Simulation summary

| compound | space group | case | functional | remark | result |
|---|---|---|---|---|---|
| AlVO4 | F-43m | - | PBEsol | doubtful | orientationally averaged effective hole mass (harmonic average) 1.802 m0 |
| Ag1 Ge2 Zr1 | P4/nmm, no. 129 | - | PBEsol | - | stiffness matrix element C44 74.02 GPa; Voigt-Reuss-Hill Poisson ratio ν_VRH 0.262; longitudinal sound velocity v_l (polycrystalline) 5.124 km/s; v_t (polycrystal) 2.910 km/s; Debye temperature from elastic wave velocities 370.7 K |
| Au1 F4 Rh1 | Cmmm, no. 65 | on the lattice of AgRhF4 | HSE06+D3(BJ) | - | theoretical band gap 1.74 eV |
| Cl5 Co1 Cs2 F1 | I4mm, no. 107 | - | PBEsol | - | net magnetic moment μ 0.11 μ_B/atom |
| VTe2 | R3m | - | r2SCAN+D3(BJ) | - | net magnetic moment μ 0.34 μ_B/atom |
| O5 Ta2 | Cmmm, no. 65 | +3.6% shear strain between [100] and [010] | PBEsol | - | mean nearest-neighbour (NN) spacing 1.927 Å; minimum first-shell coordination distance d_min of Ta 1.900 Å; longest Ta–X distance (X = first-shell neighbor) 2.193 Å |
| Al1 Lu1 Ni4 | F-43m, no. 216 | - | PET-OMat-S (machine-learned potential) | - | longitudinal sound velocity v_l (polycrystalline) 4.981 km/s; v_t (polycrystal) 2.511 km/s; Debye temperature from elastic wave velocities 353.4 K |
| Ag2 O3 | Fdd2, no. 43 | +3% uniaxial strain along [001], other dimensions held | r2SCAN | without LO-TO splitting | highest phonon wavenumber at q = 0 (without LO–TO splitting) 567 cm^-1 |
| C2 Nb2 Ta1 W1 | P3m1, no. 156 | - | PBEsol | - | formation energy per atom -0.49 eV per atom |
| As1 Bi6 La3 Sb2 | C2/m, no. 12 | - | PBEsol | - | average volume per atom 28.6 Å^3/atom |
| Au1 Ca2 | Cmce, no. 64 | - | rev-vdW-DF2 | - | average volume per atom 33.0 Å^3/atom |
| Br3 Ca1 Li1 | R3c, no. 161 | - | PBEsol | - | average volume per atom 26.9 Å^3/atom |